First-principles data

HSE06 run on Mn7Ni4CdF24 (P312, trigonal) finished: largest atomic moment = 4.27 μB, magnetisation = 0.70 T, lead of parallel spins over the best other order = -22 meV per magnetic atom
PBE run on EuO2H2 (Pnma, orthorhombic) finished: largest atomic moment = 6.66 μB, magnetisation = 1.36 T, size of the spin polarisation at Fermi level = 92 %, lead of parallel spins over the best other order = 3 meV per magnetic atom